Simulation summary

SrZr₄C₃N₂ (R3̄m) / r²SCAN / density: 6.28 g/cm³ / energy above competing phases: 47 meV/atom / cohesive energy: 6.90 eV/atom / states at Fermi level: 0.12 per eV per atom
CsRbBa₃IrTa₃O₁₃ (Cmcm) / r2SCAN+rVV10 / density: 8.26 g/cm³ / energy above competing phases: 50 meV/atom / cohesive energy: 6.39 eV/atom
Cu₆Si (Cmcm) / r²SCAN / density: 8.43 g/cm³ / energy above competing phases: 22 meV/atom / cohesive energy: 4.04 eV/atom / states at Fermi level: 0.25 per eV per atom
Y₁₁GaW₁₂O₄₈ (Cm) / r2SCAN+U / density: 7.36 g/cm³ / energy above competing phases: 71 meV/atom
Ti₂AsH (Cmcm) / r²SCAN / density: 5.57 g/cm³ / energy above competing phases: 3 meV/atom / states at Fermi level: 0.31 per eV per atom
Mo5As2P4 (P-6m2) / r²SCAN / density: 7.34 g/cm³ / energy above competing phases: 33 meV/atom / cohesive energy: 4.87 eV/atom / states at Fermi level: 0.37 per eV per atom
Ni₄AgBi₅ (Cmcm) / rev-vdW-DF2 / density: 11.08 g/cm³ / energy above competing phases: 35 meV/atom / states at Fermi level: 0.61 per eV per atom
RhZnSb (R3̄m) / r2SCAN+rVV10 / density: 8.89 g/cm³ / cohesive energy: 3.83 eV/atom / states at Fermi level: 0.384 per eV per atom
Nd2Ti2O7 (Fd-3m) / r²SCAN / density: 5.99 g/cm³ / energy above competing phases: 45 meV/atom [measured: Nd2Ti2O7 (P21/m): density 5.85 g/cm³]
Ra₂Nb₄O₇ (I4/mmm) / r²SCAN / density: 7.98 g/cm³ / energy above competing phases: 49 meV/atom / cohesive energy: 6.36 eV/atom / states at Fermi level: 0.22 per eV per atom
BaBeSiO₂F₄ (P2₁/m) / r²SCAN / density: 3.64 g/cm³ / energy above competing phases: 42 meV/atom / cohesive energy: 5.78 eV/atom
TaW₇ (Im3̄m) / r²SCAN / density: 18.94 g/cm³ / energy above competing phases: 2 meV/atom / cohesive energy: 8.02 eV/atom / states at Fermi level: 0.36 per eV per atom
RuO₂ (Pbcn) / r²SCAN / density: 7.12 g/cm³ / energy above competing phases: 49 meV/atom / cohesive energy: 5.14 eV/atom / states at Fermi level: 0.21 per eV per atom [measured: RuO2 (P42/mnm): cohesive energy 5.02 eV per atom (heats of formation); RuO2 (rutile, P42/mnm): density 6.97 g/cm³]
NaSiBO₄ (Cc) / r²SCAN / density: 2.88 g/cm³ / energy above competing phases: 23 meV/atom / cohesive energy: 6.03 eV/atom
Ir2B3 (P63/mmc) / r²SCAN / density: 13.63 g/cm³ / energy above competing phases: 64 meV/atom / cohesive energy: 6.69 eV/atom / states at Fermi level: 0.21 per eV per atom
BiSb₃S₆ (Pmc2₁) / r2SCAN+rVV10 / density: 5.15 g/cm³ / energy above competing phases: 4 meV/atom / cohesive energy: 3.29 eV/atom
CoIn₂Sn (P4₂/mnm) / r²SCAN / density: 7.96 g/cm³ / energy above competing phases: 107 meV/atom / cohesive energy: 3.10 eV/atom / states at Fermi level: 0.53 per eV per atom
ZnSiP2 (Pna21) / r²SCAN / density: 3.41 g/cm³ / energy above competing phases: 8 meV/atom / cohesive energy: 3.63 eV/atom [measured: ZnSiP2 (I-42d): density 3.39 g/cm³ (X-ray)]
Zr₃Co₄Si₄ (I4/mmm) / r²SCAN / density: 6.63 g/cm³ / energy above competing phases: 17 meV/atom / cohesive energy: 5.73 eV/atom / states at Fermi level: 0.58 per eV per atom
GeTe3 (Pmm2) / r2SCAN+rVV10 / density: 6.29 g/cm³ / energy above competing phases: 93 meV/atom / cohesive energy: 2.83 eV/atom / states at Fermi level: 0.35 per eV per atom
4H-Ag / r2SCAN+rVV10 / density: 10.57 g/cm³ / energy above competing phases: 3 meV/atom / cohesive energy: 3.17 eV/atom / states at Fermi level: 0.26 per eV per atom [measured: Ag (Fm-3m): cohesive energy 284.55 kJ/mol (298 K); Ag (phase not stated): density 10.5 g/cm³ (293 K, cubic)]
PbFCl-type CaHCl / r²SCAN / density: 2.54 g/cm³ / cohesive energy: 3.65 eV/atom [measured: density 2.45 g/cm³ (PbClF type, 298 K)]
Sc₄AlN₃ (Pmmn) / r²SCAN / density: 3.83 g/cm³ / energy above competing phases: 33 meV/atom / cohesive energy: 5.99 eV/atom / states at Fermi level: 0.24 per eV per atom
GdBi₁₅Te₁₅Se₁₆S (P1) / r2SCAN+rVV10 / density: 7.20 g/cm³ / energy above competing phases: 69 meV/atom / cohesive energy: 2.99 eV/atom